Computed values

We ran r2SCAN on Zr interstitial at the vacancy-type Frank partial in Si (elemental silicon) in Fd-3m (Burgers vector 1/3⟨111⟩, line along ⟨110⟩, fault plane (111), core structure: 5/7 ring, with every atom fourfold, one defect per 15.4 Å of line) and found that its distance from Zr to its nearest atom (in the bulk, charge +1) is 2.52 Å, its Löwdin charge of Zr (in the bulk, charge +1) is 0.15 e and its Hirshfeld moment of Zr (in the bulk, charge +1) is 0.88 μB.